DFT results

In2S3 [R-3c], +1% biaxial strain in the (10-10) plane / r2SCAN+D4 / calculated band gap: 0.98 eV; vs measured: unstrained In2S3 (β, I41/amd): band gap 2.0 eV
Mg₂Al₂S₂Se₃ [P3̄m1], -3% [11̄00] uniaxial strain / r2SCAN0 / calculated minimum direct energy gap: 3.474 eV
Sr₂Sn₄Sb₃As [Cm] / PET-OMAD-S (machine-learned potential) / volume per atom: 30.4 Å^3/atom
Ag₃SbO₄ [P4̄3n], -2% [110] uniaxial strain / PBEsol / volume per atom: 14.9 Å^3/atom
NbV₂C₂ [R3̄m] / PET-MAD-S 1.6 (machine-learned potential) / Voigt–Reuss–Hill shear modulus: 131.2 GPa / VRH Young's modulus: 326.1 GPa / C11: 446.1 GPa / C12: 89.56 GPa / C13: 107.3 GPa / C33: 406.3 GPa
Cs3KAuI2Cl [Pm] / AK13 / relative permittivity ε_r (electronic contribution, averaged over directions): 2.493 / direction-averaged n(0): 1.579
ScCl3 [Pm-3m] / HISS / calculated minimum direct energy gap: 5.383 eV
Ga₄SiO₄ [I4̄] / PBEsol / static dielectric constant: 10.5
Pd2B [Pnnm], -3.6% biaxial strain in the (100) plane, other dimensions held / SCAN / density of states N(E) averaged over approximately E_F ± 0.2 eV: 0.231 states/eV per atom
Sb2SSeTe [P21/m], +1% biaxial strain in the (010) plane / r2SCAN+D3(BJ) (remark: without LO-TO splitting) / ω_max(Γ): 269 1/cm
Pb4S2SeTe [I-4m2], at 0.5 GPa / HSE06 / calculated band gap: 0.52 eV
Ca₂RuN₂ [I4/mmm] / SCAN+rVV10 / formation energy from the elements: -0.77 eV atom⁻¹
Nb3Cu [Cmmm] / r2SCAN+rVV10 / volume per atom: 16.6 Å^3/atom
Ta2AlC [R3m] / r2SCAN / volume per atom: 14.3 Å^3/atom
NaYRuH₆ [F4̄3m], under biaxial strain of -2.4% in the (111) plane, other dimensions fixed / vdW-DF3-opt2 / E_strain: 6.499 meV/atom / average in-plane stress (tensile positive): -4.695 GPa
YNiB₂ [Amm2], under an applied pressure of 6 GPa / PBEsol / lowest Γ-point phonon frequency excluding acoustic modes (imaginary reported as negative): 154.5 1/cm
Cs2ZnSn [Cmcm] / PBEsol / bulk modulus B_0: 12 GPa
NaPdO₆Br [P312] / r2SCAN+D3(BJ)-ATM / calculated minimum direct energy gap: 1.994 eV
cadmium metagermanate ilmenite / HSE06 / calculated minimum direct energy gap: 3.540 eV
zinc blende ZnS [F4̄3m], +2% [001] uniaxial strain / HSE06 / calculated minimum direct energy gap: 3.324 eV; vs measured: unstrained ZnS (β, F-43m): band gap 3.54 eV (300 K)
K₂ZnGeCl₆ [R3] / PBEsol / lowest Γ-point phonon frequency excluding acoustic modes (imaginary reported as negative): 35.07 1/cm / relative permittivity ε_r (electronic contribution, averaged over directions): 2.759 / direction-averaged n(0): 1.661 / n_e − n_o: -0.077
Nb₂WMo₂ [I4/mmm] / r2SCAN / density of states N(E) averaged over approximately E_F ± 0.2 eV: 0.518 states/eV per atom / isotropically averaged Drude plasma energy: 7.398 eV / intraband plasma frequency ω_p (E ∥ ab): 7.719 eV / c-axis Drude plasma frequency: 6.711 eV / ρ × λ (directional average): 7.587 10⁻¹⁶ Ω m² / (ρλ)_ab: 6.995 10⁻¹⁶ Ω m²
Sc₆Al₂O [Fm3̄m] / MACE-MPA-0 (machine-learned potential) / polycrystalline P-wave velocity: 6.357 km s⁻¹ / aggregate shear-wave velocity V_S: 3.716 km s⁻¹ / Debye temperature from elastic constants: 457.5 K
ZnCd₃Te₃Se [R3m] / PET-OMAD-S (machine-learned potential) / volume per atom: 31.0 Å^3/atom